DFT results

MgSn24S53 in Cm by r2SCAN+rVV10 → net magnetization 0.00 μB/atom
BiMoS3 in P21/c by r2SCAN+rVV10 → net magnetization 0.00 μB/atom
Na3Mn2P3 in Pmma by r²SCAN → net magnetization 0.00 μB/atom
hexagonal CdGaBiSe in P-6m2 by r2SCAN+D4 → net magnetization 0.00 μB/atom
orthorhombic Co2MnO5(OH) in Pmn2_1 by r2SCAN+rVV10 → net magnetization 0.20 μB/atom
hexagonal LaPdSb in P6_3mc by r²SCAN → net magnetization 0.00 μB/atom
trigonal Na2Bi3Sc2TiOs3O18 in P3 by HSE06 → net magnetization 0.00 μB/atom
rhombohedral Rb4Ba6Ni5Ir5O30 in R-3m by r²SCAN (remark: the magnetic order is undecided) → net magnetization 0.29 μB/atom
TiSi2N4 in P63mc by r²SCAN → net magnetization 0.00 μB/atom
orthorhombic Sr2SbF in Pmmn by r²SCAN → net magnetization 0.00 μB/atom
Ni2CoMoO6 in R3 by r2SCAN+U → net magnetization 0.30 μB/atom
tetragonal Lu3FeCo2C3 in P-4m2 by r²SCAN → net magnetization 0.00 μB/atom
Sc4Se5 in I4/mmm by r2SCAN+rVV10 → net magnetization 0.00 μB/atom
tetragonal Ta4Re3C4 in I4/mmm by PBEsol → net magnetization 0.00 μB/atom
monoclinic Sr2Sc2Se5 in C2/c by r²SCAN → net magnetization 0.00 μB/atom
YZrIrO6 in Pbca by r²SCAN → net magnetization 0.00 μB/atom
orthorhombic Ti5W3In2 in Pmmm by r²SCAN → net magnetization 0.00 μB/atom
monoclinic Ru3Te5 in C2/c by r2SCAN+rVV10 → net magnetization 0.00 μB/atom
triclinic Sr2Ca2MnTiGe2O12 in P1 by r²SCAN → net magnetization 0.00 μB/atom
monoclinic Cu4ZnS3 in C2 by r²SCAN → net magnetization 0.00 μB/atom
monoclinic Au2O3Se3S in P2_1/m by HSE06+D3 → net magnetization 0.00 μB/atom
monoclinic ZrSn2O4 in P2_1/c by r2SCAN+rVV10 → net magnetization 0.00 μB/atom
tetragonal SrIr2As2 in I4/mmm by r²SCAN → net magnetization 0.00 μB/atom
monoclinic ordered BiSbTe0.5Se2.5 in P2_1/m by r2SCAN+rVV10 → net magnetization 0.00 μB/atom
monoclinic FeGeTe in C2/m by r²SCAN → net magnetization 0.00 μB/atom
TaNiB in Pmmn by r²SCAN → net magnetization 0.00 μB/atom
orthorhombic GeRuO4 in Cmcm by r²SCAN → net magnetization 0.00 μB/atom
monoclinic YNi2C2 in Cm by r²SCAN (remark: the magnetic order is undecided) → net magnetization 0.05 μB/atom
monoclinic MgTa2N4 in Cc by r²SCAN → net magnetization 0.00 μB/atom
Fe2NbSn in Fm-3m by PBEsol → net magnetization 0.00 μB/atom
Hf12C7N4 in P3m1 by r²SCAN → net magnetization 0.00 μB/atom
cubic Cr3Ru2Al8 in I-43m by r²SCAN → net magnetization 0.00 μB/atom